Computed values

We ran HSE06 on the nitrogen vacancy with an added hydrogen atom near the interface of Al₂SiO₅ deposited on GaN(0001) (Ga-face GaN(0001)/Al₂SiO₅, interface no. 1, 1.5 Å on the GaN side) (remark: one site in one model; the passivant doesn't stay bonded at the defect; not checked against measurements) and found that its binding energy (positive if bound) relative to interstitial H 5.1 Å into the GaN, Fermi level at the CBM of GaN is 1.74 eV.